Calculated properties

Formula & Space group & System & Functional & Remark & Result \\
\hline
beta-Ga$_{2}$O$_{3}$ & - & (Zn$_\text{Ga}$ + Zr$_\text{Ga}$) complex, charge +1, spin 1/2, on the Ga site with 4 O at a mean 1.84 Å and the Ga site with 6 O at a mean 2.00 Å, about C1 symmetry, nucleus: Zr with 6 O at 1.97 to 2.21 Å, part of the defect, 4.67 Å from the atom with the most spin & DD-PBE0 on HSE06 geometries & - & ⁹¹Zr nuclear quadrupole coupling constant (NQCC) -43.1 MHz; Voronoi spin population of the atom 0.000 electrons \\
zinc blende BN & - & (S$_\text{N}$ + H$_\text{i}$) complex, charge state 0, C_3v symmetry & HSE06 at r2SCAN's lattice & - & length of the defect's H-B bond 1.138 Å \\
layered hexagonal GaN co-doped with 12.5 cat% Sr and 12.5 cat% Ge, held flat & - & stress-free, Ga$_{36}$Sr$_{6}$Ge$_{6}$N$_{48}$ SQS supercell, one configuration & HSE06 on r2SCAN+rVV10 geometries & not checked against measurements & ΔE relative to wurtzite 438.8 meV per formula unit \\
3C-SiC & - & (C$_\text{Si}$ + C$_\text{Si}$) complex, 3C polytype, charge +1, spin 1/2, about Cs symmetry, nucleus: C with 4 C at 1.57 to 1.67 Å, part of the defect, 1.57 Å from the atom with the most spin & r2SCAN on HSE06 geometries & in a test radical the isotropic part was over 25% off the all-electron value & ¹³C Fermi contact term a -22.5 MHz; ¹³C anisotropic hyperfine parameter b (A∥ = a + 2b) 0.65 MHz \\
bixbyite In$_{2}$O$_{3}$ & - & (N$_\text{O}$ + Zn$_\text{In}$) complex, charge +1, spin 1/2, on the In site with 6 O at a mean 2.19 Å, about C1 symmetry, nucleus: O with 1 N at 1.37 Å, 1 Zn at 2.15 Å and 1 In at 2.49 Å, 1.37 Å from the atom with the most spin & PBEsol on HSE06 geometries & - & isotropic ¹⁷O hyperfine constant A$_{iso}$ -15.4 MHz; electron–nuclear dipolar coupling constant T for ¹⁷O (A∥ = A$_{iso}$ + 2T) -43.2 MHz; oxygen-17 quadrupole coupling constant (QCC) -10.1 MHz; Voronoi spin population of the atom 0.252 electrons \\
amorphous Ga-Zn-O with Ga:Zn = 2:1 & - & O atom (bonded to 2 Ga and 2 Zn; 2.81 Å from the defect) at interstitial H (charge -1; as a hydroxyl; nearest metals Zn at 2.3 Å, Ga at 2.4 Å, Zn at 2.9 Å, Ga at 2.9 Å and Ga at 3.1 Å) & LAK on r2SCAN geometries & such values missed their lab check; a learned potential made the glass; metals trap two of the electrons; includes a lasting rearrangement of the glass & ¹⁷O quadrupolar coupling constant C_Q 2.13 MHz \\
amorphous In-Ga-O with In:Ga = 1:5 & - & O atom (bonded to 3 Ga; 2.98 Å from the defect) at interstitial H (charge -1; as a hydroxyl; nearest metals Ga at 2.4 Å, Ga at 2.7 Å, In at 2.7 Å, Ga at 2.8 Å and In at 3.2 Å) & LAK on r2SCAN geometries & such values missed their lab check; a learned potential made the glass; it may ionize in a larger cell; metals trap two of the electrons, and in HSE06 such forms are almost never as stable as charge +1 & ¹⁷O quadrupolar coupling constant C_Q 4.05 MHz \\
amorphous In-Ga-Zn oxide (In:Ga:Zn = 1:2:1) & - & O atom (neighbours Ga at 1.85 Å (which has 4 O), Ga at 1.86 Å (4 O), Zn at 2.00 Å (4 O); 3.36 Å from the defect) at an O vacancy (charge +2; the missing O was bonded to 2 Ga and 1 Zn; nearest metals Zn at 2.1 Å, Ga at 2.3 Å, Ga at 2.9 Å, Ga at 3.0 Å and Zn at 3.7 Å) & LAK ΔSCF on r2SCAN geometries & not checked against measurements; a learned potential made the glass; without the cell's charged background, about 0.2 eV higher per unit of positive charge & core-electron binding energy shift ΔCEBE of O 1s from the O mean in the defect-free film 0.14 eV \\
amorphous Si$_{3}$N$_{4}$ at surface coverages of 4.3 nm⁻² for NH$_{2}$ and 4.3 nm⁻² for NH & - & band of the antisymmetric deformation of CH3 bonded to N (12 modes per cell) at the reacting site after the step N-H* + Hf(NMe2)4 → N-Hf(NMe2)3* + HNMe2, slab model with a cell area of 1.2 nm² & PBEsol & not checked against measurements; one small patch, and a learned potential made the glass; the product may have lower forms & IR intensity per cell with the field normal to the surface 16 km/mol \\
ZnInGaO$_{4}$ & R3m, No. 160 & Li$_\text{Ga}$ center, ordered host, 1×10²⁰ defects per cm³ in charge state -2, excluding free-carrier scattering & PBEsol (partly with r2SCAN force constants) + T-matrix and Boltzmann transport & the same calculation in r2SCAN missed its lab check on dopants that give free carriers; the real, disordered material conducts heat much less well & mean phonon-defect scattering rate at 1.5 THz (mass perturbation only) 0.41 ns⁻¹ \\
a shorted capacitor of tetragonal (P4mm) BaTiO3 (001) on SrO-ended SrRuO3(001) and under Ir(001) & - & 17 cation planes thick, ending in TiO2, cubic perovskite SrRuO3 and fcc Ir strained to fit the film, abrupt single-domain model, polarized away from the top interface, reached by spontaneous reversal from the opposite polarity & r2SCAN+rVV10 & not checked against measurements; sensitive to spin; a band edge is near the Fermi level in r2SCAN+rVV10, so carriers may spill into the film & E$_{⊥}$ in the film (normal to the film plane, negative if opposing P) -0.8 MV/cm \\
inward diffusion of H at the Al-terminated γ-TiAl(110) surface & - & indices of the four-atom cell, the most weakly bound atom of an adsorbed layer of 10.2 H atoms/nm² (7 per cell), with the others left on the surface, from its most stable site up to 2.15 Å deep to that 2.15 to 5 Å deep & RPBE on rescaled rev-vdW-DF2 geometries & not checked against measurements & zero-point-exclusive overall barrier height 0.42 eV \\
hydroxylated (101) face of α-cristobalite SiO$_{2}$ with 4.9 OH nm⁻² present as single silanols & - & gain peak (mostly the bend of OH bonded to Si) in the infrared difference spectrum (after less before, reacting groups only, field normal to the surface, 20 cm-1 line width) of the step O-SiMe3* + ZrCp(NMe2)3 → O-Zr(C5H5)(NMe2)2* + SiMe3(NMe2) (earlier: SiMe3(NMe2) binds at O-H and loses NMe2 as HNMe2), slab model with a cell area of 1.6 nm² & r2SCAN+rVV10 & such values missed their lab check in r2SCAN+rVV10; the product may have lower forms & harmonic normal-mode frequency 1189 cm^-1 \\
the reaction WOCl4(g) + 4/3 NH3(g) → W(s) + 2/3 N2(g) + 1/2 O2(g) + 4 HCl(g) & - & - & CCSD(T) with measured sublimation enthalpies & - & 298 K reaction enthalpy 3.75 eV \\
isolated Zr adatom at the A step of stepped Ti(0001) (square microfacet) & - & - & transition-state theory on RPBE with PBEsol's prefactor & the same calculation in r2SCAN+rVV10 missed its lab check on barriers & downhill hop rate across the step edge, per path, 25 °C 3.7e-12 s⁻¹; downhill hop rate across the step edge, per path, 100 °C 2e-07 s⁻¹; downhill hop rate across the step edge, per path, 250 °C 0.051 s⁻¹; downhill hop rate across the step edge, per path, 400 °C 51 s⁻¹ \\
reaction Ru(cod)(CO)3* → Ru(cod)(CO)2* + CO* on Ru(0001) precovered with 7.5 O per nm² & - & 1.59 nm² cell, cod: 1,5-cyclooctadiene & optB88-vdW//rev-vdW-DF2 & the same calculation in rev-vdW-DF2 missed its lab check on clean surfaces' barriers; the barrier may be far too high, as the path may not begin at the reactant's lowest pose; the clean surface's value is doubtful & transition-state energy relative to that on the clean surface, both referenced to the gas phase 1.50 eV \\
monoclinic ZrO2 & P21/c & Mo on Zr's site, in its lowest form at each charge & HSE06 & not checked against measurements & ΔE$_{form}$ at ε$_{vol}$ = -1.5% (hydrostatic), q = +2, E$_{F}$ at VBM -100 meV; ΔE$_{form}$ at ε$_{vol}$ = +1.5% (hydrostatic), q = +2, E$_{F}$ at VBM 51 meV; change in defect formation energy at -2% biaxial strain in the (001) plane for charge state +2, with the Fermi level at the VBM -488 meV; change in defect formation energy at +2% biaxial strain in the (001) plane for charge state +2, with the Fermi level at the VBM 232 meV; change in defect formation energy at -1% strain under uniaxial stress along [100], charge state +2, Fermi level at the VBM -100 meV; change in defect formation energy at +1% strain under uniaxial stress along [100], charge state +2, Fermi level at the VBM 94 meV \\
elementary step *N$_{2}$H$_{4}$ → 2 *NH$_{2}$ on Mo(321) in the presence of 3.6 preadsorbed N(CH$_{3}$)$_{2}$ species per nm² & - & periodic surface cell of 1.11 square nanometres & rev-vdW-DF2 & - & d(N–N) at the saddle point for the bond being cleaved 1.83 Å; TS imaginary mode frequency with a frozen slab (absolute value) 567 cm^-1; Q$_{ads}$^TS (Bader, net) -0.32 e; ZPE correction to the forward barrier -0.11 eV \\
Cl-terminated Si$_{0.5}$Ge$_{0.5}$(100)-(2×1) (one Cl per dimer atom) & - & F atom (bonded to Si of the surface; F-surface Si 1.61 Å) of reacted F2 (split into 2 × F (on Si)), θ = 0.82 nm⁻² & r2SCAN on r2SCAN+rVV10 geometries & one random arrangement of the alloy; other products may be lower & F Bader charge (ground state) -0.86 e; final-state Bader charge of F, including the core-hole charge -0.07 e; ΔN$_{Bader}$ of the adsorbate (core-hole state minus ground state, overestimates charge transfer) 0.22 \\
CuCl$_{2}$(s) & C2/m & etch reaction CuCl2(s) + H2O(g) → CuCl(OH)(g) + HCl(g) & rev-vdW-DF2//r2SCAN+rVV10 & only r2SCAN+rVV10 has a lab check's verdict & ΔE$_{rxn}$ per atom removed (overall reaction) 2.28 eV \\
Ru(Me-amd)(CO)2 adsorbed on Al/Ru-terminated RuAl(110) & - & Me-amd: N,N'-dimethylacetamidinate & optB88-vdW//rev-vdW-DF2 & the same calculation in rev-vdW-DF2 missed its lab check & E$_{form}$ (ref. Ru(s), CH$_{4}$(g), NH$_{3}$(g), H$_{2}$O(g), H$_{2}$(g)) 5.15 eV \\
Cu & Fm$\bar{3}$m, No. 225 & isolated 1.07 nm thick (100) slab, 6-atomic-layer slab, ordered N adsorption on the top side at a coverage of 7.8 × 10¹⁴ atoms/cm², conduction along [001] at 300 K & r2SCAN & not checked against measurements; the adsorbed layer is unstable against desorbing as molecules & ballistic-limit G/W (chemical potential shift Δμ = -0.2 eV) 9.03 G₀/nm; ballistic-limit G/W (chemical potential shift Δμ = -0.1 eV) 8.36 G₀/nm; ballistic-limit G/W (chemical potential shift Δμ = +0.1 eV) 9.48 G₀/nm; ballistic-limit G/W (chemical potential shift Δμ = +0.2 eV) 10.2 G₀/nm \\
rutile TiO$_{2}$ & P4$_{2}$/mnm, No. 136 & Tc$_\text{Ti}$ center, charge -1, spin 1, about D2h symmetry, nucleus: Ti with 6 O at 1.86 to 2.05 Å, 2.84 Å from the atom with the most spin, mean of 2 alike & HSE06 & not checked against measurements & nuclear quadrupole coupling constant C$_{Q}$ of ⁴⁷Ti 16.8 MHz; EFG asymmetry parameter η 0.68 \\
wurtzite AlN & P63mc & K on Al's site, charge -1, spin 1/2, about Cs symmetry, nucleus: Al with 4 N at 1.87 to 1.90 Å, 4.48 Å from the atom with the most spin, mean of 2 alike & HSE06 & the sign means little, as η is near 1 & ²⁷Al nuclear quadrupole coupling constant (NQCC) -2.80 MHz; EFG asymmetry parameter η 0.93 \\